Q: What does HSE06 on r2SCAN geometries give for an O atom (bonded to 1 In and 3 Zn at 1.99 to 2.07 Å) in non-crystalline In–Ga–Zn oxide with [In]:[Ga]:[Zn] = 3:1:2 (quenched, defect-free, sample ID 3) (remark: such values missed their lab check; a learned potential made the glass)?
A: The C_Q (e²qQ/h) of ¹⁷O is -1.83 MHz.

Q: What does r2SCAN+rVV10 give for a vacuum-separated ZrO₂ (111) slab containing 5 cation planes and constructed from the cubic structure (space group Fm-3m) (in-plane lattice relaxed, with areas as cut, bare, held to its symmetry) (remark: not checked against measurements)?
A: The ΔE_bulk of the parent phase relative to the m-phase (P21/c) is 138.1 meV per cation.

Q: What does r2SCAN+rVV10 give for the removal of one surface atom as RuCl4(g) on Cl-covered RuAl(110) at a coverage of 16.0 Cl atoms/nm², starting from the clean surface (1.00 nm² slab cell) (remark: not checked against measurements; a rebuilt layer, which a real surface needn't reach; an upper bound; its electronic state is in doubt; r2SCAN+rVV10's magnetism here may be an artefact)?
A: The lowest removal energy found among the sites, with any ligands supplied by the surface is 5.03 eV.

Q: What does r2SCAN-D4/SMD//B3LYP-D4 give for Ge–H bond scission by HF₂⁻(aq) in the GeH(GeH₃)F-H cluster model of germanium (extra explicit H2O: 3, etchant: 1 mol/L, pathway: direct, no adduct) (remark: this method missed its lab check)?
A: The ΔG_RC relative to isolated reactants (T = 25 °C) is 18.2 kJ/mol, the Gibbs energy of the transition state relative to the separated reactants (Ge-F forms, Ge-O forms, Ge-H breaks and 2 H transfers, 25 °C) is 107.7 kJ/mol and the G_rel of the product complex (25 °C, reference: infinitely separated reactants) is -12.8 kJ/mol.

Q: What does r²SCAN give for B_Si–C_N in β-Si₃N₄ (space group P6₃/m) (charge 0, on the N site with 3 Si at 1.73 Å, atom: C with 1 B at 1.75 Å, 1 N at 1.87 Å and 2 Si at 1.89 Å, part of the defect)?
A: The ground-state partial charge on carbon from Bader analysis is -1.66 e.

Task: estimate the HSE06 on r2SCAN+rVV10 geometries result for Lu-doped layered hexagonal GaN (16.7% of cation sites, layers held flat) (epitaxially strained to the (0001) plane of the wurtzite phase at 0% biaxial strain, single Ga₄₀Lu₈N₄₈ SQS) (remark: not checked against measurements).
Answer: anion-aligned VBM shift from the wurtzite film 0.53 eV and CBM relative to the wurtzite film's CBM (anion-aligned) 0.18 eV

Task: estimate the r²SCAN result for interstitial C solute at the asymmetric 52.2° Σ75 (3 -4 0)/(2 -11 10) boundary in fcc Ir (160 sites prescreened with a machine-learned potential, this one at rank 51 from the most stable, 0.9 solute atoms per square nanometre) (remark: not checked against measurements).
Answer: ΔE_seg (reference: solute at its most stable site in bulk Ir, negative = favourable) -1.11 eV

Q: What does RPBE give for an isolated Ru adatom on Co(0001) with 0.25 ML of Ru substituted into the surface layer (remark: not checked against measurements; the added element's arrangement is assumed)?
A: The lowest-barrier direction's hop activation energy is 0.374 eV.